1. PtFe in P4/mmm, cleavage fracture on (001) planes, L10 structure: GGA-PBEsol (remark: this method missed its lab check; leaves out plastic flow and lattice trapping) ideally brittle (Griffith) mode I toughness, minimised over crack front orientation 1.24 MPa m^0.5, maximum Griffith mode-I fracture toughness over crack-front directions 1.28 MPa m^0.5
2. Hf in P6_3/mmc, cleavage fracture on (11-20) planes: r²SCAN (remark: this method missed its lab check; r2SCAN probably overstates the clean faces' magnetism; leaves out plastic flow and lattice trapping) critical mode-I stress intensity factor from the Griffith criterion 0.83 MPa m^0.5
3. TaIr3 in Pm-3m, cleavage fracture on (111) planes, L12 structure: r²SCAN (remark: this method missed its lab check; leaves out plastic flow and lattice trapping) ideally brittle (Griffith) mode I toughness, minimised over crack front orientation 1.89 MPa m^0.5, maximum Griffith mode-I fracture toughness over crack-front directions 1.90 MPa m^0.5